r2SCAN predicts that the (100) surface of Cs2TlSb (Imm2) (6.9 Å film) has a nearest-neighbor distance averaged over all atoms of 3.354 Å, a distance between the top and bottom atomic planes of the slab of 6.917 Å and a minimum nearest-neighbour distance of 2.704 Å. HSEsol gives a Cu-on-Cr substitution (Cu_Cr) in Cr4HfW (No. 216) (substituted fraction x = 1/16) a density of states within about 0.4 eV of the Fermi energy of 0.514 states/eV per atom. TM gives La5Zn2Te (I4/mcm) a density of states within about 0.4 eV of the Fermi energy of 1.181 states/eV per atom. HSE06 predicts that Ca2Ge3Pd4Sc (No. 115) has a density of states within about 0.4 eV of the Fermi energy of 0.415 states/eV per atom, an arithmetic mean of the Voigt and Reuss shear moduli of 27.83 GPa, an E_VRH of 75.81 GPa, a second-order elastic constant C11 of 126.4 GPa, a second-order elastic constant C12 of 50.80 GPa and a second-order elastic constant C13 of 89.72 GPa. SCAN gives a neutral P vacancy (site 4 of 4) in Ga2AlP2As (P1) (24-atom cell, from the pure elements) (remark: doubtful: it includes the strain energy of another functional's geometry) a formation energy of 3.55 eV. LAK predicts that Y2NiPdAs2 (Pmc21) has a density of states within about 0.4 eV of the Fermi energy of 0.355 states/eV per atom. HSE06 predicts that the (0 0 1) face of InNZr2 (No. 63) (9.2 Å slab) has a computed E_gap of 0.00 eV. HSE06 gives the (100) surface of IrCo2Pt (P4/nmm) (3.7 Å film) (remark: doubtful: the result may owe much to the strain of another method's geometry) a maximum local spin moment of 2.405 Bohr magnetons.